- Zn3CoBr8, 2D form: PBEsol valence band maximum below the vacuum level 6.0 eV
- rhombohedral CdPSe3 in No. 148, 2D form, 1 layer: r2SCAN+D3(BJ) (remark: doubtful) valence band maximum below the vacuum level 5.9 eV
- boron phosphide, 2D form: r2SCAN valence band maximum below the vacuum level 5.3 eV
- Janus SnSSe in No. 156, 2D form, 3 layers: HSE06@PBE (remark: doubtful) valence band maximum below the vacuum level 6.8 eV
- diamond cubic silicon in No. 227, (111)-oriented surface, 15.8 Å film, hydrogen-capped: r2SCAN valence band maximum below the vacuum level 4.9 eV
- trigonal thallium gallium disulfide in No. 156, 2D form, 1 layer: LDA (remark: doubtful) valence band maximum below the vacuum level 6.7 eV
- α-thorium silicate, (110)-oriented surface, 12.6 Å film: PBEsol valence band maximum below the vacuum level 7.1 eV
- trigonal boron arsenide in No. 156, 2D form, 4 layers: LDA (remark: doubtful) valence band maximum below the vacuum level 4.9 eV
- hexagonal RbBa2PCl2 in No. 187, (11-20)-oriented surface, 8.9 Å film: r2SCAN valence band maximum below the vacuum level 2.7 eV
- 2H-aluminum phosphide, (11-20)-oriented surface, 3.9 Å film: PBEsol+D3(BJ) valence band maximum below the vacuum level 6.0 eV
- monoclinic BiSb3Se2Te4 in No. 6, 2D form, 1 layer: PBE+rVV10L valence band maximum below the vacuum level 5.0 eV
- InScO3 in C2/m, (001) surface, 6.6 Å film: PBE valence band maximum below the vacuum level 6.5 eV
- orthorhombic BeZn2S2Se in No. 44, (010)-oriented surface, 22.2 Å film: revPBE+D3(BJ) valence band maximum below the vacuum level 5.7 eV
- rhombohedral InGaSSe in No. 160, 2D form, 1 layer: PBE+D3(BJ) valence band maximum below the vacuum level 5.9 eV
- orthorhombic ordered Mg0.5Zn0.5O in No. 26, (010)-oriented surface, 16.8 Å film: PBEsol valence band maximum below the vacuum level 5.2 eV
- CsAuO in Cmcm, (100) surface, 8.7 Å film: PBE valence band maximum below the vacuum level 2.9 eV
- zirconia, (100)-cut slab, about 8 Å thick: MS2 valence band maximum below the vacuum level 7.4 eV
- trigonal CaAl2Ge2 in No. 164, (10-11)-oriented surface, 6.5 Å film: PBEsol valence band maximum below the vacuum level 4.3 eV
- gallium(II) sulfide, 2D form: MS2 valence band maximum below the vacuum level 6.5 eV
- trigonal Ga2AlAs3 in No. 156, (11-20)-oriented surface, 4.1 Å film: PBE+D4 valence band maximum below the vacuum level 5.2 eV
- rhombohedral cadmium silicon phosphide in No. 160, (11-20)-oriented surface, 7.8 Å film: PBEsol valence band maximum below the vacuum level 5.2 eV
- tetragonal K4OI2 in No. 139, (100)-oriented surface, 8.0 Å film: PBE valence band maximum below the vacuum level 2.9 eV
- ScZn2Te3H in P-6m2, (11-20) surface, 5.8 Å film: AM05 valence band maximum below the vacuum level 5.0 eV
- rutile GeO2 in P42/mnm, (110) surface, 12.5 Å film: PBEsol+D3(BJ) valence band maximum below the vacuum level 7.9 eV